Task: estimate the r²SCAN result for a (112̄0)-oriented NiPt₂Co surface (#166) (6.7 Å thick film).
Answer: work function 4.7 eV